Simulation summary

At the r2SCAN level, the point defect V_O in sinoite (disilicon dinitride oxide) (charge -2, atom: N with 3 Si at 1.67 to 1.77 Å, 2.8 Å from the defect) (remark: the vacancy's electrons may be shared out unevenly) shows a ground-state Bader charge of N of -2.33 e and a N Bader charge variation ΔQ with respect to the perfect lattice of -0.02 e. According to HSE06 ΔSCF on r²SCAN geometries, an O atom (neighbours Ga at 1.87 Å (which has 4 O), In at 2.15 Å (5 O), In at 2.26 Å (5 O), In at 2.27 Å (5 O); 2.49 Å from the defect) at interstitial H (charge -1; as H on metal; nearest metals In at 1.9 Å, In at 2.1 Å, In at 2.8 Å, In at 2.8 Å and Zn at 2.9 Å) in low-density amorphous InGaZnO4 (4.75 g/cm³) (remark: not checked against measurements; a learned potential made the glass; the structure isn't a minimum in HSE06; usually not the lowest form at this charge; without the cell's charged background, about 0.2 eV higher per unit of positive charge) has a XPS chemical shift ΔEb of the O 1s level relative to its mean in the defect-free film of 0.03 eV.